Simulation summary

Calculations on the (100) surface plane of monoclinic Fe5O8 (C2/m) (9.5 Å thick layer) with DFT-r2SCAN yield an ionization potential of 4.4 eV. With DFT-r2SCAN, we obtain for the (100) surface plane of monoclinic Pb4STe3 (C2/m) (21.8 Å thick layer) an ionization potential of 5.2 eV. With SOGGA, we obtain for a thin film exposing the (11-20) face of HgGeS (~9 Å thick, outermost Ge replaced by Pb) an ionization potential of 4.1 eV. With DFT-r2SCAN, we obtain for the (11-20) surface plane of trigonal CsCrVCl6 (P312) (12.4 Å thick layer) an ionization potential of 5.3 eV. Calculations on the (010) surface plane of monoclinic Zn2SeTe (Cm) (10.4 Å thick layer) with DFT-PBEsol yield an ionization potential of 5.4 eV. Calculations on the (11-20) surface plane of trigonal InGeGaTe3 (P3m1) (6.3 Å thick layer) with DFT-PBEsol yield an ionization potential of 4.4 eV. With DFT-r2SCAN, we obtain for the (11-20) surface plane of trigonal MgZn2O3 (P-3m1) (4.5 Å thick layer) an ionization potential of 4.6 eV. With HISS, we obtain for the (010) surface plane of monoclinic OsBiSe (P21/c) (6.4 Å thick layer) an ionization potential of 5.1 eV. Calculations on a thin film exposing the (100) face of Ca4GeS5 (slab thickness of about 9 Å, indexed in the ordered cell, Ca atoms nearest the surface replaced with Zn) with AM05 yield an ionization potential of 5.1 eV. With mBEEF, we obtain for the (100) surface plane of orthorhombic CsCuSe (Cmcm) (10.9 Å thick layer) an ionization potential of 2.5 eV. Calculations on the (100) surface plane of orthorhombic Ga2BN3 (Imm2) (8.8 Å thick layer) with DFT-r2SCAN yield an ionization potential of 5.6 eV. Calculations on a two-dimensional crystal of rhombohedral SnInSbTe4 (R3m) (thickness of 2 layers) with mBEEF (remark: doubtful) yield an ionization potential of 5.5 eV. With GAM, we obtain for the (100) surface plane of tetragonal CdSnWO6 (P42nm) (9.7 Å thick layer) an ionization potential of 7.4 eV. Calculations on a sheet of ZrSnPtS6 (Cm) (2 layers) with DFT-HSE06 yield an ionization potential of 7.0 eV. Calculations on the (0001) surface plane of rhombohedral GeSi5 (R32) (H-passivated thin film, t = 12.7 Å) with DFT-r2SCAN yield an ionization potential of 4.6 eV. Calculations on a neutral tellurium-on-selenium antisite defect (Te_Se) (site 2 of 2) in a sheet of Mo4S5Se2Te (36 atoms per supercell) with SOGGA (remark: doubtful) yield an ionization potential of 5.2 eV. With PBEsol+D3(BJ), we obtain for a two-dimensional crystal of Sn3Se2S4 an ionization potential of 6.4 eV. Calculations on the (010) surface plane of monoclinic Tl5Cl3Br2 (C2/m) (4.4 Å thick layer) with DFT-r2SCAN yield an ionization potential of 5.8 eV. Calculations on the (11-20) surface plane of rhombohedral YInSe2 (R3m) (4.0 Å thick layer) with DFT-HSE06 yield an ionization potential of 5.7 eV. With DFT-r2SCAN, we obtain for the (001) surface plane of monoclinic InMnI3 (C2/m) (10.6 Å thick layer) (remark: not the ground state) an ionization potential of 5.9 eV. With DFT-PBEsol, we obtain for the (11-20) surface plane of rhombohedral potassium azide (KN3) (R-3m) (8.3 Å thick layer) an ionization potential of 4.9 eV. Calculations on a sheet of HfPt4S4Se6 (Cm) (1 layer) with r²SCAN+D3(BJ)-ATM+SOC yield an ionization potential of 5.5 eV. Calculations on the (010) surface plane of monoclinic CaYO2Cl (C2/m) (7.9 Å thick layer) with HISS yield an ionization potential of 6.7 eV. With r²SCAN+rVV10, we obtain for the (100) surface plane of orthorhombic Ag2HgSI2 (Cmc21) (20.3 Å thick layer) an ionization potential of 6.1 eV. With v2-sregTM, we obtain for a two-dimensional crystal of triclinic BiSb2GaTe6 (P1) (thickness of 2 layers) (remark: doubtful) an ionization potential of 5.2 eV. Calculations on the (010) surface of Ag2GeSSe2 (Cmc21) (7.1 Å film) with r²SCAN+rVV10 yield an ionization potential of 5.6 eV. Calculations on substitutional aluminum on the germanium site (Al_Ge) in a sheet of germanium selenide (GeSe) (3.7% Al doping) with DFT (LDA) (remark: doubtful) yield an ionization potential of 4.6 eV. Calculations on the (11-20) surface of KHS (R3m) (4.9 Å film) with DFT (LDA) yield an ionization potential of 5.2 eV. Calculations on the (100) surface of Cd6SSe4Te (C2) (19.4 Å film) with SCAN+rVV10 yield an ionization potential of 5.9 eV. With DFT-PBEsol, we obtain for a neutral silicon-site vacancy (V_Si) (site 2 of 3) in a sheet of silicon arsenide (SiAs) (36 atoms per supercell) an ionization potential of 5.0 eV. With DFT-PBEsol, we obtain for the (010) surface plane of beta-NaFeO2-type cadmium germanium nitride (6.9 Å thick layer) an ionization potential of 5.8 eV. With BEEF-vdW, we obtain for the (010) surface plane of orthorhombic germanium dioxide (GeO2) (Pna21) (14.3 Å thick layer) an ionization potential of 8.2 eV.